* lanthanum magnesium borate in P21/c: DFT (r2SCAN) formation enthalpy -2.91 eV/atom
* LuPb3 in Pm-3m: DFT (r2SCAN) formation enthalpy -0.22 eV/atom
* MnCoB2 in Amm2: DFT (r2SCAN) formation enthalpy -0.31 eV/atom
* Na3Ca3GaSb4 in P63mc: r²SCAN+rVV10 formation enthalpy -0.85 eV/atom
* SrMg10Zn2 in Fmmm: DFT (r2SCAN) formation enthalpy -0.07 eV/atom
* Mg3Mn3(AsO4)4 in P21/c: r²SCAN+U formation enthalpy -2.03 eV/atom
* MgAg6Ga in P4/mmm: DFT (r2SCAN) formation enthalpy -0.05 eV/atom
* Na3TcN3 in P21/c: DFT (r2SCAN) formation enthalpy -0.39 eV/atom
* Hf4CuInN2 in P-6m2: DFT (r2SCAN) formation enthalpy -1.03 eV/atom
* Pt2Te3S in C2/m: r²SCAN+rVV10 formation enthalpy -0.36 eV/atom
* NaIn(TeO3)2 in Pbca: DFT (r2SCAN) formation enthalpy -1.46 eV/atom
* Yb3Cu4Si4 in Immm: DFT (r2SCAN) formation enthalpy -0.54 eV/atom